According to r2SCAN+rVV10, an F atom (bonded to 2 In of the surface) of reacted F2 (split into 2 × F (on In)) on bare (111) slab of bixbyite-phase In$_{2}$O$_{3}$ (coverage 0.56 per nm²) (remark: other products may be lower) has a shortest F–In bond length to the surface of 2.12 Å, a d$_{max}$(F–In_surf) of 2.38 Å and a vertical position with respect to the top non-H surface atom prior to adsorption of 0.3 Å. According to r2SCAN+rVV10 on rev-vdW-DF2 geometries, an ordered monolayer of the carboxylic acid C12H22O2 (R-COOH → RCOO* + ½ H2, R = undec-10-enyl) on clean copper (100) surface (4.51 molecules per nm², 2 per cell) (remark: not checked against measurements) has a per-molecule reaction energy ΔE$_{r}$ (from the uncoated surface and gaseous reactant, ΔE$_{r}$ < 0 favorable) of -2.01 eV and a bare-substrate work function of 4.65 eV. At the HSE06 level, W on Hf's site next to interstitial H in monoclinic HfO2 (P21/c) (net spin 1 μB at charge +2 and 2 μB at charge +1, in a metastable form at charge +1) (remark: the pair isn't bound at some charges; such barriers missed their lab check, and real ones can be far lower) shows a classical barrier to electron trapping by the defect in charge state +2, from configuration-coordinate curves of 0.55 eV and a Marcus activation energy for electron capture by the defect in charge state +2 of 0.54 eV. According to r2SCAN+rVV10, the reaction Si-O + H2 → Si-H + H-O of one molecule with one Si-O bond in amorphous phase of Hf$_{2}$Si$_{2}$O$_{5}$N$_{2}$ (at one 1.63 Å bond picked for a low product, with the attacked Si bonded to 1 O and 3 N, and the leaving O to 1 Si and 2 Hf at angles of 123° and 126° to the bond, before the molecule comes) (remark: a learned potential made the glass) has a Bader charge on Si at the site of attack of 3.12 e and a Bader charge on the leaving O atom of -1.53 e. At the r2SCAN molecular dynamics level, the recoil ejection of F from the surface of rearranged form of amorphous InGaZnO4 with OH, then modified (OH replaced by F: 1.7 per nm²) (kick along the outward normal to the F atom, which has 1 F-In bond to the surface and lies 0.55 Å below the highest atom, 1.16 nm² cell at 0 K, one trajectory after a recoil of 5.819 eV) (remark: the fragment may still share charge with the slab where its flight was stopped; a learned potential made the glass) shows a potential energy change at 7.16 fs of 0.72 eV, a potential energy change at 15.04 fs of 1.79 eV, a potential energy change at 22.36 fs of 2.52 eV, a potential energy change at 32.86 fs of 3.24 eV, a potential energy change at 43.36 fs of 3.67 eV and a potential energy change at 55.36 fs of 3.89 eV. According to r2SCAN-D4//ωB97X-D3(BJ), the gas-phase protolysis Ru(Me-amd)2(CO)2 + CH3OH → Ru(Me-amd)(CH3O)(CO)2 + HMe-amd (HMe-amd: N,N'-dimethylacetamidine, Me-amd: N,N'-dimethylacetamidinate) (remark: the same calculation in ωB97M-V missed its lab check on activation energies; the saddle lies below the separated products) has a ΔH‡(298 K) relative to separated reactants on the singlet surface of 17.4 kJ mol⁻¹. At the HSE06 level, near-interface N_O in an a-HfO$_{2}$/a-InGaZn$_{4}$O$_{7}$ stack (6.5 Å into the amorphous InGaZn4O7 from interface 2, at a site bonded to 1 Ga + 1 In + 2 Zn) (remark: one site in one model; a metastable level; the glass itself may hold the carrier; includes a wider rearrangement of the stack; not converged with the cell's size; this method missed its lab check; includes rebonding) shows a mass-weighted displacement ΔQ between charge states +1 and 0 of 33.6 amu^½ Å. At the r2SCAN ΔSCF level, a titanium–oxygen defect pair (Ti$_\text{Si}$–O$_\text{C}$) in 4H-silicon carbide (P6$_{3}$mc) (4H polytype, charge 0, on the C site with 4 Si at 1.88 to 1.90 Å and the Si site with 4 C at 1.88 to 1.89 Å, atom: O with 2 Si at 1.69 Å and 1 Ti at 2.10 Å, part of the defect) (remark: such values missed their lab check; the ground state's spin is unsure) shows a ΔE$_{B}$(O 1s) relative to O_C (q = +2) of -2.24 eV, an initial-state term of ΔE$_{B}$(O 1s) (reference: O on the C site, defect charge +2) of -2.92 eV and a final-state relaxation contribution to the O 1s BE shift (reference: O on the C sublattice at charge +2) of 0.68 eV. According to HISS, an O monovacancy near the interface of Al$_{2}$O$_{3}$-capped, Ga-terminated GaAs(001) (5.9 Å into the amorphous Al2O3 from interface 2, the lower cation-terminated (001) face of GaAs against Al2O3, at a site bonded to 3 Al) (remark: one site in one model; a metastable level in HSE06; the same calculation in HSE06 missed its lab check) has an ε(+1/0) − E$_{VBM}$, GaAs of 1.19 eV. At the r2SCAN with semicore states level, an O atom (bonded to 1 In, 1 Ga and 2 Zn at 1.88 to 2.41 Å) in amorphous indium gallium zinc oxide with an atomic ratio of In:Ga:Zn = 2:1:3 (defect-free, quenched sample 6) (remark: such values missed their lab check; a learned potential made the glass) shows a ¹⁷O C_Q of -2.63 MHz. At the RPBE//rev-vdW-DF2 level, CH$_{3}$CH$_{2}$OH* dissociation to CH$_{3}$CH$_{2}$O* + H* on CH$_{2}$CHCH$_{2}$/Rh(111) with 3.0 CH$_{2}$CHCH$_{2}$ species/nm² (1.01 nm² cell) (remark: not checked against measurements) shows an energy change of the surface reaction, each species adsorbed on its own of 0.30 eV. At the HSE06 ΔSCF level, an O atom (bonded to 1 Ga at 2.00 Å and 3 Hf at 2.10 to 2.31 Å; 2.4 Å from the defect's centre; 1.5 Å into the amorphous HfO2 from the interface) at an O vacancy (charge 0; 2.0 Å into the amorphous HfO2 from the interface) in a stack of amorphous HfO$_{2}$/amorphous InGa$_{3}$Zn$_{2}$O$_{8}$ heterostructure (remark: atoms' shifts narrowly missed their lab check; one small model of the interface; this charge may be bound only by the small cell) shows a ΔBE(O 1s) vs. the interior mean of defect-free amorphous HfO$_{2}$ of 0.84 eV. At the r²SCAN level, C on Si's site next to interstitial H in alpha-quartz SiO2 (P3221) (net spin 1 μB at charge 0 and 0 μB at charge -1, in a metastable form at charge -1) (remark: it has rearranged away from the named sites; one charge is never the lowest (negative U); this method missed its lab check) shows a charge-state transition level (-/0) referenced to the VBM of 5.25 eV and a charge-state transition level (-/0) under the CBM of 1.36 eV. According to HSE06, sodium at an interstitial site (Na$_\text{i}$) in triclinic ordered GeSe$_{0.75}$S$_{0.25}$ (P$\bar{1}$) (an ordered alloy) (remark: this charge state isn't settled) has a Na–S nearest-neighbour bond length for charge -1 of 2.65 Å. At the r²SCAN level, a nitrogen–gallium defect pair (N$_\text{As}$–Ga$_\text{As}$) in zinc-blende gallium arsenide (F$\bar{4}$3m) (charge -2, Cs symmetry, local vibrational mode: the 2nd highest of 3) shows a wave number within the harmonic approximation of 451 cm⁻¹, a harmonic vibrational frequency (64-site supercell, single k-point) of 443 cm⁻¹ and a localised-mode wavenumber in the harmonic approximation for ¹⁵N rather than ¹⁴N on the defect's N site of 437 cm⁻¹. According to harmonic transition-state theory on RPBE//rev-vdW-DF2, the reaction HCOOH* → HCO* + OH* on Mo(110) precovered with 5.3 I per nm² (1.12 nm² cell) (remark: the layer rearranges into a higher form than its reference, and a lower one may exist; the reactant is unbound in this method, so this means little) has a base-10 logarithm of the forward reaction rate constant in s⁻¹ at 200 °C of 10.4, a base-10 logarithm of the forward reaction rate constant in s⁻¹ at 300 °C of 10.9 and a base-10 logarithm of the forward reaction rate constant in s⁻¹ at 400 °C of 11.3.